Calculated properties

formula & case & method & remark & result \\
\hline
a 6-layer stack of WSe2 in AbA BcB AbA CaC BcB CaC stacking & sites lettered from the bottom, anions in capitals & HSE06 on r2SCAN+rVV10 geometries & not checked against measurements & VBM weight on layer 6 from the bottom 0.00 %; conduction band minimum at 0.56 of the way along Γ–K relative to the top vacuum level -3.600 eV; contribution of layer 1 from the bottom to the conduction band minimum 1 %; contribution of layer 2 from the bottom to the conduction band minimum 5 %; contribution of layer 3 from the bottom to the conduction band minimum 15 %; contribution of layer 4 from the bottom to the conduction band minimum 31 % \\
6-layer WS$_2$ in the AbA–BcB–CaC–AbA–BcB–AbA stacking order (bottom to top) & sites labeled bottom to top, uppercase for anions and lowercase for cations & HSE06 on r2SCAN+rVV10 geometries & not checked against measurements & VBM weight on layer 6 from the bottom 8 %; conduction band minimum at K relative to the top vacuum level -3.946 eV; contribution of layer 1 from the bottom to the conduction band minimum 100 %; contribution of layer 2 from the bottom to the conduction band minimum 0.00 %; contribution of layer 3 from the bottom to the conduction band minimum 0.00 %; contribution of layer 4 from the bottom to the conduction band minimum 0.00 % \\